First-principles data

According to HSE06+D3, SiH4 (I-43m) (at 1 GPa) has an effective mass of electrons of 0.82 m₀. At the r2SCAN-L level, monoclinic PbCaCl4 (C2/m, #12) shows an effective mass of electrons of 1.01 m₀. At the HSE06+D3 level, monoclinic C5H4O3 (P21/c, #14) (remark: doubtful) shows an effective mass of electrons of 3.84 m₀. According to DFT (r2SCAN), triclinic Cu2SrBaO8 (P1, #1) (remark: doubtful) has an effective mass of electrons of 1.87 m₀. At the DFT (r2SCAN) level, trigonal ZnCdMg2O4 (P3m1, #156) (ε_biax = -1.2% in the (0001) plane) shows an effective mass of electrons of 0.31 m₀. According to AK13, CrGaB2O6 (R-3) (+0.75% uniaxial strain along [0001]) (remark: doubtful) has an effective mass of electrons of 4.61 m₀. According to r2SCAN+D3(BJ), monoclinic C6Cl2P2S4 (P21/c, #14) (remark: doubtful: the gap is so narrow that the bands may be inverted) has an effective mass of electrons of 1.47 m₀. According to DFT (PBEsol), Cs3K2AgSb2 (R-3m) (-2.4% biaxial strain in the (10-10) plane) has an effective mass of electrons of 0.19 m₀. According to MN15-L, HfPtS3Te (P3m1) has an effective mass of electrons of 0.67 m₀. At the MS-PBEl level, orthorhombic KTlS (Pnma, #62) shows an effective mass of electrons of 0.77 m₀. According to DFT (PBEsol), trigonal NiPt2Zr3Ge3 (P3m1, #156) (cell parameters taken from Ti3Pt2NiGe3) has an effective mass of electrons of 1.09 m₀. According to DFT (PBEsol), Sc2S3 (Fddd) (remark: doubtful) has an effective mass of electrons of 0.41 m₀. At the hybrid DFT (HSE06) level, rhombohedral Sn2ScLiO6 (R3, #146) shows an effective mass of electrons of 0.40 m₀. According to rev-vdW-DF2, tetragonal PF5 (P4/n, #85) has an effective mass of electrons of 0.90 m₀. At the DFT (r2SCAN) level, monoclinic ZrGe2Si3N8 (Pm, #6) shows an effective mass of electrons of 0.61 m₀. At the hybrid DFT (HSE06) level, tetragonal RaLi2GeSe4 (I-42m, #121) (ε = -2.4% along [100], all other strain components zero) shows an effective mass of electrons of 0.39 m₀. At the DFT (LDA) level, rhombohedral S (R-3, #148) (P = 1.5 GPa) shows an effective mass of electrons of 0.85 m₀. According to r2SCAN+rVV10, tetragonal PbO (uniaxial [100] strain of -1%) has an effective mass of electrons of 0.32 m₀. According to HSE06+D3(BJ), triclinic C14N2H6SeO (P1, #1) (remark: doubtful) has an effective mass of electrons of 0.48 m₀. According to SCAN, monoclinic AgLi5O4 (C2/m, #12) has an effective mass of electrons of 1.02 m₀. At the DFT (r2SCAN) level, 15R-ZnS (uniaxial [0001] strain of +0.75%) shows an effective mass of electrons of 0.20 m₀. As measured, unstrained ZnS (phase not stated) has an electron mass of 0.28 m_e (at Γ). According to DFT (LDA), tetragonal HfGeO4 (I-4m2, #119) has an effective mass of electrons of 0.51 m₀. According to hybrid DFT (HSE06), rhombohedral CsBrF6 (R-3m, #166) (uniaxial [0001] strain of -1.5%) has an effective mass of electrons of 1.85 m₀. At the DFT (PBEsol) level, orthorhombic CaSr2NP (Imma, #74) shows an effective mass of electrons of 0.20 m₀.